{"formula": "Ag2InSbO6", "sg": "Cccm", "xc": "r2SCAN+rVV10", "formation enthalpy [eV/atom]": -1.1}
{"formula": "Lu4O5", "sg": "P6_3/mmc", "xc": "r²SCAN", "formation enthalpy [eV/atom]": -3.4}
{"formula": "KBaLaTi2ReO9", "sg": "P3m1", "xc": "r2SCAN+U", "formation enthalpy [eV/atom]": -3.0}
{"formula": "CuInO", "sg": "P3", "xc": "r²SCAN", "formation enthalpy [eV/atom]": -0.9}